First-principles data

Calculations on the gas-phase electron-impact dissociative ionization LaBr2(NH2) + e⁻ → NH2⁺ + LaBr2 + 2e⁻ with B2GP-PLYP-D3(BJ)//ωB97X-D3(BJ) (remark: not checked against measurements) yield a thermodynamic energy threshold E_thr at 0 K of 15.20 eV.
Calculations on electron-impact ion-pair formation from gas-phase CF3NF2 giving NF2CF2⁺ and F⁻ (parent molecule: pentafluoromethylamine) with CCSD(T)//ωB97X-D3(BJ) (remark: not checked against measurements) yield a thermodynamic energy threshold E_thr at 0 K of 10.83 eV.
Calculations on the gas-phase dissociative ionization e⁻ + W(OH) → W⁺ + OH + 2 e⁻ with r2SCAN-D4//ωB97X-D3(BJ) (remark: not checked against measurements; a ground state's spin is unsure) yield a thermodynamic energy threshold E_thr at 0 K of 11.94 eV.
With PBE0-D3(BJ)//ωB97X-D3(BJ), we obtain for electron-impact ion-pair formation from gas-phase SnF(NH2)2 giving Sn(NH2)2⁺ and F⁻ (remark: not checked against measurements) a thermodynamic energy threshold E_thr at 0 K of 8.28 eV.
With ωB97M-V//ωB97X-D3(BJ), we obtain for the SiH3⁺ + Sn + 2e⁻ fragmentation channel of gas-phase Sn(SiH3) under electron ionization (remark: not checked against measurements; an atom's spin-orbit lowering may be too small) a thermodynamic energy threshold E_thr at 0 K of 10.16 eV.
With CCSD(T)//ωB97X-D3(BJ), we obtain for the gas-phase ion-pair formation e⁻ + SiCl2(NMe2) → SiCl2⁻ + NMe2⁺ + e⁻ (remark: not checked against measurements; a ground state's spin is unsure; the ion is taken intact, though it has a lower isomer) a thermodynamic energy threshold E_thr at 0 K of 10.06 eV.
With ωB97M-V//ωB97X-D3(BJ), we obtain for the gas-phase dissociative electron attachment e⁻ + nBu → 1-C4H8 + H⁻ (parent molecule: butyl radical) (remark: not checked against measurements) a thermodynamic energy threshold E_thr at 0 K of 0.63 eV.
Calculations on the SnBr3 + Cl⁻ channel of DEA to gaseous SnClBr3 with ωB97M-V//ωB97X-D3(BJ) (remark: not checked against measurements) yield a thermodynamic energy threshold E_thr at 0 K of -0.10 eV.
With PBE0-D3(BJ)//ωB97X-D3(BJ), we obtain for the gas-phase dissociative electron attachment e⁻ + InH2(tBu) → InH2 + tBu⁻ (remark: not checked against measurements) a thermodynamic energy threshold E_thr at 0 K of 2.28 eV.
Calculations on electron-impact ion-pair formation from gas-phase YCl3(NH3) giving YCl2(NH3)⁺ and Cl⁻ with r2SCAN-D4//ωB97X-D3(BJ) (remark: not checked against measurements) yield a thermodynamic energy threshold E_thr at 0 K of 7.65 eV.
Calculations on the gas-phase electron-impact dissociative ionization MoCl2Br3 + e⁻ → Cl⁺ + MoClBr3 + 2e⁻ with r2SCAN-D4//ωB97X-D3(BJ) (remark: not checked against measurements) yield a thermodynamic energy threshold E_thr at 0 K of 15.04 eV.
Calculations on the gas-phase dissociative ionization e⁻ + AsH2(SMe) → AsH2⁺ + SMe + 2 e⁻ with CCSD(T)//ωB97X-D3(BJ) (remark: not checked against measurements) yield a thermodynamic energy threshold E_thr at 0 K of 11.76 eV.
Calculations on the gas-phase dissociative electron attachment e⁻ + MoCpCl(CO)2 → MoCl(CO)2 + Cp⁻ with ωB97M-V//ωB97X-D3(BJ) (remark: not checked against measurements; a ground state's spin is unsure) yield a thermodynamic energy threshold E_thr at 0 K of 2.19 eV.
Calculations on the gas-phase ion-pair formation e⁻ + CH2=C=O → CHCO⁺ + H⁻ + e⁻ (parent molecule: ketene) with ωB97M-V//ωB97X-D3(BJ) (remark: not checked against measurements) yield a thermodynamic energy threshold E_thr at 0 K of 13.56 eV.
With B2GP-PLYP-D3(BJ)//ωB97X-D3(BJ), we obtain for the gas-phase dipolar dissociation e⁻ + TiCl4(NH3) → TiCl4⁻ + NH3⁺ + e⁻ (remark: not checked against measurements) a thermodynamic energy threshold E_thr at 0 K of 8.06 eV.
Calculations on the gas-phase EI fragmentation pathway MoCl5(AsH3) + e⁻ → [MoCl5]⁺ + AsH3 + 2e⁻ with ωB97M-V//ωB97X-D3(BJ) (remark: not checked against measurements) yield a thermodynamic energy threshold E_thr at 0 K of 9.88 eV.
Calculations on dissociative electron attachment to gas-phase MoOF3 yielding MoF3⁻ + O with B2GP-PLYP-D3(BJ)//ωB97X-D3(BJ) (remark: not checked against measurements; a ground state's spin is unsure) yield a thermodynamic energy threshold E_thr at 0 K of 4.97 eV.
Calculations on the gas-phase dissociative ionization e⁻ + YMe2(OH) → YMe(OH)⁺ + CH3 + 2 e⁻ with r2SCAN-D4//ωB97X-D3(BJ) (remark: not checked against measurements) yield a thermodynamic energy threshold E_thr at 0 K of 8.16 eV.
Calculations on the gas-phase dissociative electron attachment e⁻ + Mg(NMe2)2 → Mg(NMe2) + NMe2⁻ with B2GP-PLYP-D3(BJ)//ωB97X-D3(BJ) (remark: not checked against measurements) yield a thermodynamic energy threshold E_thr at 0 K of 2.38 eV.
Calculations on the gas-phase dissociative electron attachment e⁻ + BMe2(O2CH) → BMe2 + O2CH⁻ with PBE0-D3(BJ)//ωB97X-D3(BJ) (remark: not checked against measurements) yield a thermodynamic energy threshold E_thr at 0 K of 2.13 eV.
Calculations on the gas-phase dissociative electron attachment e⁻ + SiHMe(OEt)2 → SiHMe(OEt)⁻ + OEt with r2SCAN-D4//ωB97X-D3(BJ) (remark: not checked against measurements; a structure keeps a stray imaginary mode) yield a thermodynamic energy threshold E_thr at 0 K of 3.85 eV.
With r2SCAN-D4//ωB97X-D3(BJ), we obtain for dissociative electron attachment to gas-phase SiH2BrI yielding SiHBrI⁻ + H (remark: not checked against measurements) a thermodynamic energy threshold E_thr at 0 K of 1.04 eV.
With B2GP-PLYP-D3(BJ)//ωB97X-D3(BJ), we obtain for the gas-phase ion-pair formation e⁻ + Hf(MeCp)Me → HfMe⁺ + MeCp⁻ + e⁻ (remark: not checked against measurements) a thermodynamic energy threshold E_thr at 0 K of 9.14 eV.
With r2SCAN-D4//ωB97X-D3(BJ), we obtain for electron-impact ion-pair formation from gas-phase SiF(OH) giving Si(OH)⁺ and F⁻ (remark: not checked against measurements) a thermodynamic energy threshold E_thr at 0 K of 9.95 eV.
Calculations on dissociative electron attachment to gas-phase WOCl4(C2H4) yielding WOCl3(C2H4)⁻ + Cl with ωB97M-V//ωB97X-D3(BJ) (remark: not checked against measurements) yield a thermodynamic energy threshold E_thr at 0 K of -0.74 eV.
Calculations on the gas-phase dissociative ionization e⁻ + Htriaz → CH3CHNNNHCH(CH3)2⁺ + CH3 + 2 e⁻ (parent molecule: 1,3-diisopropyltriazene) with B2GP-PLYP-D3(BJ)//ωB97X-D3(BJ) (remark: this method's mean absolute error is over its lab check's limit) yield a thermodynamic energy threshold E_thr at 0 K of 9.06 eV.
Calculations on the gas-phase dissociative ionization e⁻ + SiF2Cl → SiF2 + Cl⁺ + 2 e⁻ with PBE0-D3(BJ)//ωB97X-D3(BJ) (remark: not checked against measurements) yield a thermodynamic energy threshold E_thr at 0 K of 15.77 eV.
Calculations on the gas-phase ion-pair formation e⁻ + IrCp(C2Me2) → IrCp⁻ + MeC≡CMe⁺ + e⁻ (C2Me2: 2-butyne) with ωB97M-V//ωB97X-D3(BJ) (remark: not checked against measurements) yield a thermodynamic energy threshold E_thr at 0 K of 12.37 eV.
Calculations on the gas-phase dissociative electron attachment e⁻ + Mg(NH2)(OtBu) → Mg(OtBu) + NH2⁻ with ωB97M-V//ωB97X-D3(BJ) (remark: not checked against measurements) yield a thermodynamic energy threshold E_thr at 0 K of 2.97 eV.
Calculations on the gas-phase dissociative ionization e⁻ + SnF2(OH)2 → SnF2(OH) + OH⁺ + 2 e⁻ with PBE0-D3(BJ)//ωB97X-D3(BJ) (remark: not checked against measurements) yield a thermodynamic energy threshold E_thr at 0 K of 16.48 eV.
With PBE0-D3(BJ)//ωB97X-D3(BJ), we obtain for the gas-phase dissociative electron attachment e⁻ + SnMe3I → SnMe2I + CH3⁻ (remark: not checked against measurements) a thermodynamic energy threshold E_thr at 0 K of 2.87 eV.
Calculations on dissociative electron capture by ZrI yielding Zr⁻ + I in the gas phase with B2GP-PLYP-D3(BJ)//ωB97X-D3(BJ) (remark: not checked against measurements; includes a large, rough spin-orbit shift; a ground state's spin is unsure; an atom's spin-orbit lowering may be too small) yield a thermodynamic energy threshold E_thr at 0 K of 3.13 eV.